DFT results

r2SCAN run on wurtzite GaN, Si–Cd defect pair (SiGa–CdGa), charge 0, C1 symmetry, local vibrational mode: the highest of 10 found about its light atoms, mainly a stretch of N-Si (remark: the defect has a further local mode, which wasn't calculated) finished: harmonic vibrational frequency shift on substituting ³⁰Si for the defect's ²⁸Si = -6.5 cm-1, ν_harm(¹⁵N) − ν_harm(¹⁴N) for substitution of one N at a distance of 1.73 Å from the defect Si = -20.0 cm-1
r2SCAN run on baddeleyite-type HfO₂, La–C defect pair (LaHf–CO), charge +3, at a 3-fold site of O, C1 symmetry, local vibrational mode: the 2nd highest of 3, mainly a stretch of O-C (remark: its lab check passed, but had no case like this) finished: harmonic vibrational frequency shift on substituting ¹³C for the defect's ¹²C = -31.0 cm-1, Δω_harm (¹⁶O → ¹⁸O at an O site 1.32 Å from the defect C) = -18.6 cm-1
r2SCAN run on 4H-SiC [P6₃mc], Sc–B defect pair (ScSi–BSi), 4H polytype, charge 0, C1 symmetry, local vibrational mode: the 3rd highest of 3, mostly of atoms other than the defect's B, in a phonon gap (remark: its lab check passed, but had no case like this) finished: ¹¹B→¹⁰B isotope shift of the harmonic frequency for the defect's B atom = 1.1 cm-1, isotopic shift Δω in the harmonic approximation (¹³C relative to ¹²C at a site 1.84 Å from the B of the defect) = -10.8 cm-1